First-principles data

formula & space group & case & functional & remark & result \\
\hline
wurtzite AlN & - & defect pair of oxygen incorporated on the nitrogen sublattice and oxygen incorporated on the nitrogen sublattice, charge +1, spin 1/2, about Cs symmetry, nucleus: N with 4 Al at 1.88 to 1.89 Å, 1.88 Å from the atom with the most spin & HSE06 hybrid DFT & this charge is never the stable one & ¹⁴N principal hyperfine coupling constant (smallest in magnitude) 25.2 MHz; ¹⁴N principal hyperfine coupling constant (middle by magnitude) 25.5 MHz; largest-magnitude principal component of the nitrogen-14 hyperfine interaction 31.0 MHz; core spin-polarisation contribution to the ¹⁴N Fermi contact term -1.25 MHz \\
reaction Al(N(CH3)2)I2* → AlI2* + N(CH3)2* on Al/Cu-terminated η2-CuAl(001) (axes b < c < a) & - & - & RPBE//rev-vdW-DF2 & the saddle has no imaginary mode on a rigid slab & reaction barrier measured from the adsorbed reactant 0.87 eV; transition-state energy relative to the gas-phase reactant -0.61 eV \\
amorphous In-Ga-Zn-O (In:Ga:Zn = 1:1:4) & - & Zn atom (bonded to 4 O; 2.53 Å from the defect) at interstitial H (charge -1; as a hydroxyl; nearest metals Zn at 2.3 Å, Zn at 2.5 Å, Zn at 2.5 Å, Zn at 2.6 Å and Ga at 2.9 Å) & HSE06 on r2SCAN geometries & such values missed their lab check; a learned potential made the glass; it may ionize in a larger cell; metals trap two of the electrons, and in HSE06 such forms are almost never as stable as charge +1; includes a lasting rearrangement of the glass & nuclear quadrupole coupling constant C_Q of ⁶⁷Zn 26.6 MHz \\
c-In$_2$O$_3$ & - & defect pair of fluorine in an interstitial position and hafnium incorporated on the indium sublattice, charge +1, spin 1/2, on the In site with 6 O at a mean 2.19 Å, about C1 symmetry & r2SCAN on HSE06 geometries & a lower, rearranged state exists & net unpaired spin on all fluorine atoms combined 0.08 electrons; net unpaired spin on all hafnium atoms combined -0.01 electrons; net unpaired spin on all indium atoms combined -0.01 electrons; net unpaired spin on all oxygen atoms combined 0.95 electrons \\
(V_N + 2H) defect near the interface of Si$_3$N$_4$ on the polar surfaces of GaN & - & 1.4 Å into the GaN from interface 1, the Ga face, (0001), of GaN against Si3N4 & HSE06 hybrid DFT & one site in one model; the passivant doesn't stay bonded at the defect; its depth differs with its charge & M$_{tot}$ (spin) for charge state +2 1 μB; Hirshfeld spin population of the most spin-polarized atom, Ga, charge state +2 0.22 μB \\
protolytic ligand substitution of InF$_3$(g) with CH$_3$C(O)OH(g) that produces In(CH$_3$C(O)O)F$_2$(g) and releases HF(g) & - & - & transition-state theory with Eckart tunneling on ωB97M-V//ωB97X-D3(BJ) & this method missed its lab check on rates; in ωB97M-V at 300 °C it's limited by collisions, so only an upper bound; overstated, as the saddle lies below the reactants & log10 of the reaction efficiency k/k$_{coll}$ at 100 °C in the high-pressure limit 0.0; log10 of the reaction efficiency k/k$_{coll}$ at 200 °C in the high-pressure limit 0.0; log10 of the reaction efficiency k/k$_{coll}$ at 300 °C in the high-pressure limit 0.0; log10 of the reaction efficiency k/k$_{coll}$ at 400 °C in the high-pressure limit 0.0 \\
HfZrO4 & Pc & C on O's site next to Y on Zr's site, polar orthorhombic phase, Hf and Zr in alternate (001) planes, charge +1, on the O site with 2 Zr at 2.04 to 2.16 Å and 1 Hf at 2.13 Å & r2SCAN meta-GGA & such values missed their lab check & initial-state O 1s core-level binding energy shift relative to the pristine crystal for an atom 2.3 Å from the defect center 1.70 eV; initial-state O 1s core-level binding energy shift relative to the pristine crystal for an atom 2.4 Å from the defect center -0.02 eV; initial-state O 1s core-level binding energy shift relative to the pristine crystal for an atom 2.5 Å from the defect center -0.25 eV; initial-state O 1s core-level binding energy shift relative to the pristine crystal for an atom 2.6 Å from the defect center 1.68 eV; initial-state O 1s core-level binding energy shift relative to the pristine crystal for an atom 2.7 Å from the defect center 0.25 eV; initial-state O 1s core-level binding energy shift relative to the pristine crystal for an atom 2.9 Å from the defect center -0.17 eV \\
polar dissociation of gaseous ScCl$_2$(NiPr$_2$) under electron impact (negative ion: ScCl$_2$⁻, positive ion: rearranged NiPr$_2$⁺) & - & - & B2GP-PLYP-D3(BJ)//ωB97X-D3(BJ) & not checked against measurements & thermochemical onset at 0 K 7.24 eV \\